First-principles data

Within PBEsol, MoFe3Co in #8 is found to have an E_f of 0.06 eV atom⁻¹.